[r2SCAN meta-GGA] rock-salt LaO (space group Fm-3m): gravimetric Li capacity (0.05 V lower cut-off) = 0 mAh/g